Computed values

r²SCAN with half a core hole gives an O atom (neighbours Zn at 2.03 Å (which has 4 O), In at 2.09 Å (5 O), In at 2.19 Å (6 O), In at 2.27 Å (6 O)) in a-In-Zn-O (cation ratio In:Zn = 1:1) (defect-free, melt-quenched sample 1, broadened by 1 eV, energy scale aligned to the experimental peak of ZnO) (remark: not checked against measurements; a learned potential made the glass) a peak cross-section of the O K-edge absorption (1st of 3 peaks) of 1.08 Mb, a peak cross-section of the O K-edge absorption (2nd of 3 peaks) of 0.80 Mb and a peak cross-section of the O K-edge absorption (3rd of 3 peaks) of 0.94 Mb.
r²SCAN+rVV10 on r²SCAN geometries gives one impact of a neutral 8 eV He atom on clean (100) surface of tungsten (incident along the normal, on a line that passes 0.93 Å from W at the top and 1.44 Å from W 1.5 Å below the top, slab at 0 K, at the moment of the greatest force on the projectile) (remark: not checked against measurements; one trajectory, not a mean) a potential energy (relative to the slab at rest and the projectile far away) of 4.83 eV.
r²SCAN on r²SCAN+rVV10 geometries gives a C atom (in C6O6W; bonded to O and W; 1.7 Å above the adsorbate-free surface's top heavy atom; one of 4 alike) of reacted W(CO)6 (inserted into a surface Si-N bond) on amorphous Si3N4 with areal densities of 4.3 × 10¹⁴ NH2/cm² and 4.3 × 10¹⁴ NH/cm² (at a coverage of 0.86/nm²) (remark: one small patch, and a learned potential made the glass; the surface is metastable, as it has a lower form; other products may be lower) a Bader charge of C (ground state) of 0.82 e, a Bader charge of C (with the core hole, counting its charge) of 0.26 e, an adsorbate's gain of Bader electrons with the core hole (which overstates the charge transfer) of 0.14 and a range of the initial-state C 1s shifts over the like atoms (highest less lowest) of 0.08 eV.
HSE06 on r²SCAN+rVV10 geometries gives perovskite CaTiO3:Y,F (1 Y_Ti + 1 F_O per 8 f.u.) (stress-free P1 structure, lowest-energy arrangement identified) (remark: not checked against measurements) a calculated band gap of 4.11 eV.
r²SCAN+rVV10//rev-vdW-DF2 gives the dissociation of adsorbed CH3C(O)2CHC(CH)O into adsorbed CH3C(O)2CC(CH)O and H on Ru(10-15) (remark: not checked against measurements) a reaction energy (each species adsorbed separately) of -0.36 eV.
HISS predicts that a Ge dangling bond (backed by two Ge and one O) near the interface of HfO2 on Ge(001) (0.4 Å into the Ge from interface 2, the lower (001) face of Ge against HfO2, total charge 0, reaction: Ge• + H2 → Ge-H + H) (remark: one path at one site in one model; the released atom ends up bonded, not free; the start is hardly a minimum; not checked against measurements) has a forward barrier of 0.02 eV.
B2GP-PLYP-D3(BJ)//ωB97X-D3(BJ) gives the gas-phase dissociation GeCl3(O2CH) → GeCl3 + O2CH (remark: not checked against measurements) a bond dissociation energy at 0 K of 4.00 eV.
optB88-vdW//rev-vdW-DF2 predicts that MoI4 (g) + 4 SiH(CH3)3 (g) = Mo (s) + 4 SiI(CH3)3 (g) + 2 H2 (g) (remark: this method missed its lab check, putting depositions too far uphill) has an electronic reaction energy of -2.37 eV, a reaction free energy with each gas at 1 bar (200 °C) of -2.71 eV, a reaction free energy with each gas at 1 bar (300 °C) of -2.77 eV and a reaction free energy with each gas at 1 bar (400 °C) of -2.84 eV.
ωB97M-V//PBE0-D3(BJ) predicts that gaseous Sn(EtCp)2 has a ground-state spin multiplicity of 1.
r²SCAN+rVV10 predicts that a Cl atom (bonded to Ti; accepting an H bond from O; one of 4 alike) of intact adsorbed TiCl4 on hydroxylated α-Al2O3(0001) surface with 15.3 bridging OH groups per nm² (at a coverage of 0.73/nm²) has a bond length Cl-Ti of 2.34 Å, a hydrogen-bond length from H to its acceptor (accepted from O) of 2.20 Å and a height above the adsorbate-free surface's top heavy atom of 2.6 Å.
PBE0-D3(BJ)//ωB97X-D3(BJ) predicts that the gas-phase dissociative electron attachment e⁻ + Sn(CH2Ph)Cl3 → Sn(CH2Ph)Cl2⁻ + Cl (remark: not checked against measurements) has a thermochemical threshold energy at 0 K of 0.41 eV.
HSE06 gives a Si dangling bond backed by two C and one N near the nitrided SiO2/4H-SiC(11-20) interface (0.6 Å into the 4H-SiC from interface 2, total charge +1, reaction: Si-H + H on an anion → bare Si + H2) (remark: one path at one site in one model; the reactants have a lower arrangement; this method missed its lab check) an energy of the initial state relative to the neutral dangling bond alone, H2 in the gas and a hole at the valence edge of 4H-SiC of -1.86 eV.
r²SCAN+rVV10//rev-vdW-DF2 gives Al(N(CH3)2)3I adsorbed on Al-terminated Al3Ti(110) (remark: the same calculation in rev-vdW-DF2 missed its lab check) a formation energy (against Al(s), CH4(g), NH3(g), HI(g) and H2(g)) of 1.74 eV.
PBEsol with a finer k-mesh on r²SCAN+rVV10 geometries gives a short-circuited metal-insulator-metal stack (metal: Ir(111), insulator: wurtzite AlN(0001)) (8 cation layers thick, fcc Ir strained to match the film, abrupt interfaces, single domain) (remark: the same calculation in HSE06 missed its lab check) an electron barrier (interface that the polarization points away from) of 2.68 eV, an electron barrier (interface that the polarization points toward) of 2.89 eV, a hole barrier (interface that the polarization points away from) of 1.55 eV and a hole barrier (interface that the polarization points toward) of 1.33 eV.
B2GP-PLYP-D3(BJ)//ωB97X-D3(BJ) gives the gas-phase dissociative electron attachment e⁻ + nOctSH → CH2CH2CH2CH2CH2CH2SH⁻ (rearranged) + C2H5 (parent molecule: 1-octanethiol) (remark: not checked against measurements) a thermochemical threshold energy at 0 K of 1.11 eV.
LAK on r²SCAN geometries gives an O atom (bonded to 3 Ga; 3.65 Å from the defect) at interstitial H (charge -1; as a hydroxyl; nearest metals Ga at 2.4 Å, Ga at 2.4 Å, Ga at 2.4 Å, Ga at 2.5 Å and Ga at 2.8 Å) in a-In–Ga–Zn–O with cation ratio In:Ga:Zn = 1:4:1 (remark: such values missed their lab check; a learned potential made the glass; it may ionize in a larger cell; metals trap two of the electrons, and in HSE06 such forms are almost never as stable as charge +1) a quadrupole coupling C_Q of ¹⁷O of 3.47 MHz.
rev-vdW-DF2 predicts that CH3F adspecies on the Si termination of CoSi2(111) has a zero-point energy change on adsorption of 0.02 eV, a net Bader charge on the adsorbate of -0.03 e, a work function change on adsorption (one adsorbate per 1.12 nm²) of -0.29 eV and a highest harmonic wavenumber of the adsorbate of 3039 cm-1.
ωB97M-V/C-PCM//B3LYP-D4 gives the aqueous cleavage of the Zr-N bond of ZrF3-NHZr(OH)3 (a cluster model of the oxidised surface of a nitride of Zr) by water (3 further explicit waters, in pure water, hydrolysis) (remark: this method missed its lab check; the change with temperature is unreliable; the metal has fewer neighbors than in many solids, so may react far more easily than its film; the metal may hold too few waters; ωB97M-V's barriers on metals are below measured ones; forms with a further bridge, which can be much lower, were left out) a log10 of the Eyring rate per bond in s⁻¹ (80 °C, in pure water) of -2.1 and a log10 of the Eyring rate per bond in s⁻¹ (160 °C, in pure water) of 0.7.
r2SCAN predicts that Ta5Ga3 (I4/mcm) (DFT-r2SCAN optimised crystal structure) has a product ρλ of resistivity and mean free path (constant mean free path, along a) of 32.1 ×10⁻¹⁶ Ω m², a product ρλ of resistivity and mean free path (constant mean free path, along c) of 13.4 ×10⁻¹⁶ Ω m² and a product ρλ of resistivity and mean free path (constant mean free path, from the conductivity's mean over directions) of 21.9 ×10⁻¹⁶ Ω m².
r²SCAN on HSE06 geometries gives the P–C complex (P_{Si}–C_{Si}) in α-quartz SiO2 (P3_221) (charge 0, spin 1/2, about C1 symmetry, nucleus: Si with 4 O at 1.61 to 1.63 Å, 2.7 Å from the atom with the most spin) (remark: this charge is never the stable one; the isotropic part lacks core polarization) an isotropic ²⁹Si hyperfine coupling a of -4.12 MHz and an axial ²⁹Si hyperfine coupling b (A∥ = a + 2b) of -1.44 MHz.
scalar-relativistic Hartree-Fock gives a free pair of neutral titanium and lutetium atoms (lowest electronic state found, head-on collision, vs. center-of-mass energy) (remark: not checked against measurements) a distance of closest approach (at 3 eV) of 2.045 Å, a distance of closest approach (at 10 eV) of 1.674 Å, a distance of closest approach (at 30 eV) of 1.369 Å, a distance of closest approach (at 100 eV) of 1.072 Å, a distance of closest approach (at 300 eV) of 0.837 Å and a distance of closest approach (at 1000 eV) of 0.612 Å.
PBEsol gives the band of the O-H stretch of OH bonded to Hf (one mode per cell) at the reacting site before the step O-H* + ZnEt2 → O-ZnEt* + C2H6 on hydroxylated m-HfO2(-111) with 2.3 terminal and 2.3 bridging OH groups per nm² (1.3 nm² surface cell) (remark: such values missed their lab check in r2SCAN+rVV10) a harmonic wavenumber of 3704 cm-1.
ωB97M-V//ωB97X-D3(BJ) predicts that the gas-phase dissociation MgCl(NH2)⁺ → MgCl + NH2⁺ (remark: not checked against measurements) has a dissociation energy at 0 K of 5.75 eV.
rev-vdW-DF2 predicts that H2O_ads → OH_ads + H_ads on silicon-terminated TaSi2(10-12) (remark: not checked against measurements) has a reaction energy (each species adsorbed separately) of -1.04 eV.
rev-vdW-DF2 predicts that the Si-terminated (210) surface of TiSi (indexed with b < c < a) with a layer of adsorbed N atoms (supercell area of 0.97 nm²) (remark: the surface itself rearranges; lies above a mixture of thinner and denser layers in rev-vdW-DF2; may be far too high, as forms that rebuild the surface were set aside) has a work function (12.3 per nm²) of 5.18 eV and a mean Bader charge per adsorbate (12.3 per nm²) of -1.79 e.
rev-vdW-DF2 predicts that the reaction Ru(C6H6)(chd)* → Ru(cyclo[CCHCHCHCHCH])(chd)* + H* on Al-terminated RuAl(100) (chd: 1,3-cyclohexadiene) (remark: the barrier may be too low, as DFT didn't follow the whole path) has a C-H distance in the transition state (breaking bond) of 1.52 Å, a magnitude of the transition state's imaginary frequency (rigid slab) of 731 cm-1, a net Bader charge on the adsorbate in the transition state of -1.55 e and a zero-point correction to the forward barrier of -0.20 eV.
PBEsol + Boltzmann transport with a constant mean free path predicts that Sn4P3 (R-3m) (DFT-r2SCAN optimised crystal structure) (remark: not checked against measurements) has a transverse orbital magnetoresistance Δρ/ρ (averaged over three axes, with field times mean free path at 100 T nm) of 4.7 %, a transverse orbital magnetoresistance Δρ/ρ (averaged over three axes, with field times mean free path at 1000 T nm) of 93 %, a longitudinal orbital magnetoresistance Δρ/ρ (averaged over three axes, with field times mean free path at 100 T nm) of 2.3 % and a longitudinal orbital magnetoresistance Δρ/ρ (averaged over three axes, with field times mean free path at 1000 T nm) of 44 %.
unimolecular rate theory on ωB97M(2)//PBE0-D3(BJ) gives gaseous CH3CH(CH3)OH (N2 bath gas at 100 Pa, reactant at 10 Pa) (remark: the same calculation in ωB97M-V missed its lab check on main-group rates) a log10 of the total one-step unimolecular decomposition rate in s⁻¹ (100 °C) of -24.7, a log10 of the total one-step unimolecular decomposition rate in s⁻¹ (200 °C) of -16.6, a log10 of the total one-step unimolecular decomposition rate in s⁻¹ (300 °C) of -11.3, a log10 of the total one-step unimolecular decomposition rate in s⁻¹ (400 °C) of -7.6 and a temperature at which the total one-step unimolecular decomposition rate reaches 0.01 s⁻¹ of 620 °C.
PBEsol ΔSCF on r²SCAN geometries predicts that an O atom (bonded to 1 Ti at 1.90 Å and 2 Hf at 2.02 to 2.04 Å; 1.8 Å into the monoclinic HfO2(001) from the electrode's outer plane) in a stack of Ti3AlC(001)/m-HfO2(001)/Ti3AlC(001) stack (remark: atoms' shifts narrowly missed their lab check; one small model of the interface; the stack's own moments are left out; the oxide's binding energies are probably too high) has a core-level O 1s binding energy (from the Fermi level, calibrated to one measured line) of 531.11 eV.
HSE06 gives an O vacancy near the interface of monoclinic HfO2(001) on amorphous SiO2 (0.5 Å into the monoclinic HfO2 from interface 2, at a site bonded to 2 Hf + 1 Si) (remark: one site in one model; this method missed its lab check) an isotropic Hf-177 hyperfine coupling of the atom with the most spin (charge state -1) of 30.9 MHz.
PBE0-D3(BJ)//ωB97X-D3(BJ) predicts that the product complex of the gas-phase ligand exchange Ti(CH3CH(CH3)O)4 + AlH3 → TiH(CH3CH(CH3)O)3 + AlH2(CH3CH(CH3)O) (multiplicity: singlet) (remark: not checked against measurements) has an enthalpy at 298 K relative to the separated reactants of -167.4 kJ/mol.
PBEsol gives the band of the Ge-S stretch of SH bonded to Ge (mixed with the motion of the slab's own bonds; 4 modes per cell) on Ge(100)-(2×1), with one SH and one H on each dimer, and every SH on the same side of the row (1.3 nm² cell) (remark: not checked against measurements) an infrared intensity (per cell, field normal to the surface) of 18 km/mol.